Simulation summary

crystal & space group & theory & elastic constant C44 [GPa] & Poisson's ratio (Hill average) & longitudinal speed of sound in a polycrystal [km/s] & transverse speed of sound in a polycrystal [km/s] & elastic Debye temperature [K] \\
\hline
ZnHg$_4$S$_5$ & P3m1 & PET-OMAD-S (machine-learned potential) & 13.52 & 0.380 & 3.357 & 1.475 & 171.8 \\